- Mn segregant at the Σ3 (111)[11̄0] STGB in bcc Mo, 1 solute atom per 0.69 nm²: DFT-r2SCAN (remark: not checked against measurements) solute segregation energy at the fracture surface, lowest-energy site of both surfaces, relative to a substitutional site in bulk Mo (negative means attraction to the surface) -0.83 eV
- Ti at the coincidence interface of Mo(001) with TiN(001), one solute atom per 0.79 nm², matched at 8:9 surface cells, rotated by 45°, TiN strained by -0.7% and -0.7%: DFT-r2SCAN (remark: not checked against measurements; an idealized interface, with no sites tried inside the TiN) ΔE_seg^s, bulk Mo substitutional site → TiN fracture surface (negative if segregation is favored) 3.18 eV
- Cl at the Mo/TaN coincidence phase boundary, (110) plane of Mo against the Ta-terminated (0001) plane of WC-type TaN, interfacial solute density of one atom per 1.05 nm², 15:14 surface cells in coincidence at 0.4°, TaN side strained by 1.4% and -0.7%: DFT-r2SCAN (remark: not checked against measurements; an idealized interface, with no sites tried inside the TaN; the host has moments that may be an artifact) ΔE_seg^s, bulk Mo substitutional site → TaN fracture surface (negative if segregation is favored) -7.09 eV
- tungsten segregated at the Mo(110)∥Si-terminated 3C-SiC(111) coincidence interface, interfacial solute density of one atom per 0.84 nm², 6:5 surface cells in coincidence at 19.5°, SiC side strained by 2.3% and 0.2%: DFT-r2SCAN (remark: not checked against measurements; an idealized interface, with no sites tried inside the SiC) free-surface segregation energy of a solute from a substitutional site in bulk Mo to the Mo fracture surface (negative if bound) -0.01 eV
- Re at the Mo(110)/β-Si₃N₄(0001) coincidence interface, interfacial solute density of one atom per 1.05 nm², 15:2 surface cells in coincidence at 19.5°, Si₃N₄ side strained by 3.6% and 1.5%: DFT-r2SCAN (remark: not checked against measurements; an idealized interface, with no sites tried inside the Si3N4; the fracture surfaces are metastable; may not be fully relaxed) free-surface segregation energy of a solute from a substitutional site in bulk Mo to the Mo fracture surface (negative if bound) -0.01 eV
- S segregated to the coincidence interface between Mo(110) and Ru(0001), Γ = 1/1.05 atoms/nm², 15:16 interface supercell, twisted by 24.7°, Ru lattice strained 3% and 0.9%: DFT-r2SCAN (remark: not checked against measurements; an idealized interface, with no sites tried inside the Ru) energy change on moving the solute from a substitutional site in bulk molybdenum to the ruthenium fracture surface (negative if bound) -4.34 eV